Within rev-vdW-DF2//r²SCAN+rVV10, the reaction O-[C6H11]* + MoCl5 → O-MoCl4* + [C6H11]Cl at a full inhibitor layer of 3-hexyne (bound by hexyne + H* → C6H11*; 2.5 per nm²) on a-HfO$_{2}$ (6.7 OH/nm²) (1.19 nm² supercell) (remark: not checked against measurements; an unconfirmed saddle; one patch of a glass that a learned potential made) is found to have a transition-state energy relative to the separated reactants of 0.65 eV. Within rev-vdW-DF2//r²SCAN+rVV10, the reaction O-H* + Ru(EtCp)(dmpd) → O-Ru(EtCp)* + Hdmpd (Ru(EtCp)(dmpd) = (2,4-dimethylpentadienyl)(ethylcyclopentadienyl)ruthenium) at a full inhibitor layer of bis(dimethylamino)dimethylsilane (bound by SiMe2(NMe2)2 + H* → SiC4H12N* + C2H7N; 2.1 per nm²), less one molecule per cell, on amorphous SiO2 with 4.1 OH per nm² (1.45 nm² cell) (remark: not checked against measurements; from a constrained structure, not a true saddle; one patch of a glass that a learned potential made; the reference layer relaxed to a lower form; the slab has a lower form) is found to have a transition-state energy relative to the separated reactants of 0.43 eV, an activation energy E$_{a}$ referenced to the adsorbed state of 1.23 eV and an increase in TS energy caused by the inhibitor, relative to the uninhibited surface, each at its best site of 0.93 eV. Within r²SCAN+rVV10, the reaction Hf(OtBu)4 → Hf(OtBu)3* + OtBu* (Hf(OtBu)4 = tetrakis(tert-butoxo)hafnium) at a full inhibitor layer of butylphosphonic acid (bound by BuPO3H2 → PC4H10O3* + ½ H2; 5.7 per nm²) on bare Ru(0001) (1.57 nm² cell) (remark: not checked against measurements; a surface atom is drawn up, over an unknown barrier; from a constrained structure, not a true saddle; the reference layer relaxed to a lower form) is found to have a transition-state energy relative to the separated reactants of 6.62 eV, an activation energy E$_{a}$ referenced to the adsorbed state of 7.40 eV and an increase in TS energy caused by the inhibitor, relative to the uninhibited surface, each at its best site of 9.07 eV. The reaction Si-H + H2O → Si-OH + H2 of one molecule with one Si-H bond in amorphous hydrogenated silicon carbonitride (a-SiCN:H) containing 21 at.% hydrogen (Si$_{46}$N$_{32}$C$_{26}$H$_{28}$ model) (at a 1.48 Å scissile bond chosen as representative, where the attacked silicon has 1 H, 1 N and 2 C ligands and the leaving hydrogen binds 1 Si) was studied in r²SCAN+rVV10 (remark: barely checked against measurements; the glass is a bond-switching model; this glass's gap and easiest reactions may be those of defects; probably about 0.2 eV too low, to judge by coupled cluster on molecules), where its barrier height ΔE‡ relative to the infinitely separated molecule and glass equals 1.22 eV and its E$_{a}$ (from the molecule's lowest state next to the bond) equals 1.73 eV.